According to DFT (r2SCAN), a Mn-for-Sc substitution (site 2 of 2) in Sc4Ba3O9 (R-3m, No. 166) (1-in-12 replacement) has a total magnetization of the cell of 4 μB and a maximum local spin moment of 3.437 μB.
According to DFT (r2SCAN), a Be-for-Si substitution in magnesium orthosilicate (Mg2SiO4) (P-3m1, No. 164) (1-in-6 replacement) has a total magnetization of the cell of 2 μB and a maximum local spin moment of 0.469 μB.
According to GAM, a neutral Hf-site vacancy in IrWHf2O8 (Cmmm, No. 65) (calculated in a cell of 24 atoms) has a total magnetization of the cell of 2 μB and a maximum local spin moment of 0.900 μB.
According to optPBE-vdW, Fe substituting for Se (site 1 of 2) in ε-InSe (P-6m2) (25% Fe) (remark: doubtful: the moment doesn't fit the electron count, so bands are partly filled on this k-mesh) has a total magnetization of the cell of 1.776 μB and a maximum local spin moment of 2.048 μB.
At the r2SCAN-L level, an As-for-Se substitution in AgYSSe (P21, No. 4) (1-in-8 replacement) (remark: doubtful) shows a total magnetization of the cell of 0.925 μB.
At the PBEsol+SOC level, a Si-for-Sb substitution in BaKSb (F-43m, No. 216) (1-in-8 replacement) shows a total magnetization of the cell of 0.983 μB, a maximum local spin moment of 0.163 μB and a largest orbital moment magnitude on any atom of 0.032 μB.
At the PBEsol+D3 level, an As-for-Te substitution in ordered InTe0.5Se0.5 (P-6m2, No. 187) (12.5% As substitution) (remark: doubtful) shows a total magnetization of the cell of 0.012 μB and a maximum local spin moment of 0.002 μB.
According to DFT (r2SCAN), a neutral F-site vacancy in PbMg2F6 (P-31m, No. 162) (calculated in a cell of 27 atoms) has a total magnetization of the cell of 1 μB and a maximum local spin moment of 0.258 μB.
At the hybrid DFT (HSE06) level, neutral interstitial Fe in alpha-iron(II) molybdate (calculated in a cell of 24 atoms) (remark: doubtful) shows a total magnetization of the cell of 18 μB and a maximum local spin moment of 4.005 μB.
At the DFT-PBEsol level, a Ru-for-Ga substitution in GaInO3 II (1-in-6 replacement) shows a total magnetization of the cell of 3.062 μB and a maximum local spin moment of 1.818 μB.
At the DFT-PBEsol level, Fe substituting for Zn (4-fold site) in Zn2TiO4 (P4322) (1 in 8) shows a total magnetization of the cell of 4.001 μB and a maximum local spin moment of 3.305 μB.
According to optB86b-vdW, a neutral Mg-on-In antisite (site 1 of 2) in HfIn2MgO6 (R3, No. 146) (calculated in a cell of 40 atoms) has a total magnetization of the cell of 0.999 μB and a maximum local spin moment of 0.090 μB.
According to DFT (LDA), a Ga-for-Zn substitution (site 1 of 5) in Zn5CdSSe5 (P3m1, No. 156) (1-in-15 replacement) (remark: doubtful: the moment doesn't fit the electron count, so bands are partly filled on this k-mesh) has a total magnetization of the cell of 0.875 μB and a maximum local spin moment of 0.267 μB.
According to MS-PBEl, a neutral F-site vacancy (site 3 of 3) in GaTiF5 (C2/c, No. 15) (calculated in a cell of 28 atoms) has a total magnetization of the cell of 1 μB and a maximum local spin moment of 0.378 μB.
According to DFT-PBEsol, a Co-for-Hg substitution in zinc-blende mercuric selenide (F-43m, No. 216) (12.5% Co substitution) (remark: doubtful: the moment doesn't fit the electron count, so bands are partly filled on this k-mesh) has a total magnetization of the cell of 2.6 μB and a maximum local spin moment of 2.036 μB.
According to hybrid DFT (HSE06), a Cd-for-vanadium substitution in V2FeO4 (Fd-3m, No. 227) (1-in-8 replacement) has a total magnetization of the cell of 3 μB.
According to DFT (LDA), a neutral Ga-site vacancy in ordered In0.25Ga0.25Al0.5N (P-42c, No. 112) (calculated in a cell of 32 atoms) (remark: doubtful: the moment doesn't fit the electron count, so bands are partly filled on this k-mesh) has a total magnetization of the cell of 0.778 μB and a maximum local spin moment of 0.127 μB.
According to DFT (LDA), Sn substituting for V in a sheet of VTe4 (1 in 4) (remark: doubtful: the moment doesn't fit the electron count, so bands are partly filled on this k-mesh) has a total magnetization of the cell of 2.604 μB and a maximum local spin moment of 1.897 μB.
At the DFT (r2SCAN) level, an As-for-C substitution in LaCO (C2/m, No. 12) (1-in-8 replacement) shows a total magnetization of the cell of 1 μB and a maximum local spin moment of 0.245 μB.
According to DFT-PBEsol, a Br-for-Cl substitution (next to 1 Mn) in rubidium tetrachloromanganate(II) (Rb2MnCl4) (I4/mmm, No. 139) (1-in-16 replacement) has a total magnetization of the cell of 0.000 μB and a maximum local spin moment of 4.329 μB.
At the DFT-PBEsol level, a P-for-S substitution in TaCs2SI5 (I4mm, No. 107) (1-in-4 replacement) shows a total magnetization of the cell of 1 μB and a maximum local spin moment of 0.132 μB.
According to DFT-PBEsol, Au substituting for Al in ZnAl2O4 spinel (Fd-3m) (1 in 16) has a total magnetization of the cell of 2 μB and a maximum local spin moment of 0.845 μB.
According to WC, a Bi-for-S substitution (next to 2 Co, 1 Cr and 1 Mg) in CrCoMgS4 (Imma, No. 74) (1-in-16 replacement) has a total magnetization of the cell of 13 μB and a maximum local spin moment of 2.980 μB.
According to DFT-PBEsol, a Ge-for-As substitution in InNaK2As2 (C2/c, No. 15) (1-in-8 replacement) has a total magnetization of the cell of 1 μB and a maximum local spin moment of 0.303 μB.
At the r2SCAN+D4 level, a neutral Br-site vacancy in Na2HOBr (P21/m, No. 11) (calculated in a cell of 30 atoms) shows a total magnetization of the cell of 0.965 μB and a maximum local spin moment of 0.018 μB.
At the DFT-PBEsol level, Sb substituting for Ti (site 1 of 2) in hexagonal BaTiO3 (P63/mmc) (1 in 6) (remark: doubtful) shows a total magnetization of the cell of 0.199 μB and a maximum local spin moment of 0.077 μB.
According to PBEsol+D3(BJ), neutral interstitial B in AlGa2B3As6 (Cm, No. 8) (calculated in a cell of 48 atoms) (remark: doubtful: the moment doesn't fit the electron count, so bands are partly filled on this k-mesh) has a total magnetization of the cell of 0.667 μB and a maximum local spin moment of 0.064 μB.
At the MS1 level, a Se-for-Ru substitution in FeSi-type ruthenium monosilicide (P213, No. 198) (1-in-16 replacement) shows a total magnetization of the cell of 2 μB and a maximum local spin moment of 0.209 μB.
At the DFT-PBEsol level, Cu substituting for Cd (site 1 of 3) in Cd5S3Se2 (C2) (1 in 15) (remark: doubtful: the moment doesn't fit the electron count, so bands are partly filled on this k-mesh) shows a total magnetization of the cell of 0.762 μB and a maximum local spin moment of 0.219 μB.
According to DFT (LDA), a Nb-for-Zr substitution (next to 6 S) in Sn3Zr2S7Se3 (P1, No. 1) (1-in-4 replacement) (remark: doubtful: the moment doesn't fit the electron count, so bands are partly filled on this k-mesh) has a total magnetization of the cell of 0.816 μB and a maximum local spin moment of 0.285 μB.
According to r2SCAN0, a neutral Tl-on-At antisite in thallium astatide (TlAt) (Fm-3m, No. 225) (calculated in a cell of 32 atoms) has a total magnetization of the cell of 2 μB and a maximum local spin moment of 0.279 μB.
According to RS-DDH, Ir substituting for Ge in kesterite Cu2ZnGeS4 (I-4) (1 in 4) (remark: doubtful) has a total magnetization of the cell of 1 μB and a maximum local spin moment of 0.508 μB.